DFT results

potassium sodium niobate (KNaNb$_{2}$O$_{6}$) [P4/mmm] by rSCAN (remark: doubtful: it includes the strain energy of another functional's geometry) => formation energy -2.65 eV/atom
Cu$_{3}$SrGe$_{2}$ [C2/m], (110) face, 7.8 Å thick by WC (remark: doubtful: it includes the strain energy of another functional's geometry) => surface energy 1.33 J/m2